Calculated properties

ωB97X-D3(BJ) gives the reactant complex of the gas-phase reaction CoCp2 + Si(OCH3)(OSiH3)3 → Co(CH3O)Cp + Si(OSiH3)3(cyclo[CHCHCHCHCH]) (doublet; second reactant: a molecular model of a methoxy group; surface modeled: silica) a r_Si–C (bond formed during the reaction) of 3.90 Å and a MBO(Si–C) for the bond formed during the reaction of 0.00. ωB97X-D3(BJ) predicts that the product complex of the gas-phase reaction Al(CH3CH(CH3)O)(CH3)2 + Si(NH2)(OSiH3)3 → Al(CH3CH(CH3)O)(CH3)(NH2) + Si(CH3)(OSiH3)3 (singlet; second reactant: a molecular model of an amino group on oxide; surface modeled: silicon oxynitride) has a r_Si–C (bond formed during the reaction) of 1.84 Å and a MBO(Si–C) for the bond formed during the reaction of 1.22. ωB97X-D3(BJ) predicts that the transition state of the gas-phase ligand exchange Pt(CH3)2(cod) + SiH2Cl2 → PtH(CH3)(cod) + SiHCl2CH3 (singlet path, step 1 of 2; cod: 1,5-cyclooctadiene) has a r_Si–C (bond formed during the reaction) of 3.00 Å and a MBO(Si–C) for the bond formed during the reaction of 0.07. B3LYP-D4/C-PCM predicts that the second transition state in the aqueous cleavage of the Si-C bond of Si(OH)3-CH3 (a cluster model of a low-k organosilicate) by acid hydrolysis with H3O⁺ (4 further explicit waters, etchant at 1 mol/L, dissociative path; at this point: H transfer) has a Si–C distance to the leaving group of 3.092 Å and an abs(ν_imag) of 303 1/cm. B3LYP-D4/C-PCM gives the third transition state in the aqueous cleavage of the Si-C bond of SiF3-CH2Si(OH)3 (a cluster model of SiC or SiCO) by F⁻ (3 further explicit waters, etchant at 1 mol/L, associative path; at this point: Si-C breaks and H transfer) a Si–C distance to the leaving group of 2.151 Å and an abs(ν_imag) of 1450 1/cm. ωB97X-D3(BJ) predicts that the reactant complex of the gas-phase reaction CoCp(CO)2 + Si(OH)(OSiH3)3 → Co(OH)(CO)2 + Si(OSiH3)3(cyclo[CHCHCHCHCH]) (singlet; second reactant: a molecular model of a lone silanol; surface modeled: silica) has a r_Si–C (bond formed during the reaction) of 3.81 Å and a MBO(Si–C) for the bond formed during the reaction of 0.00.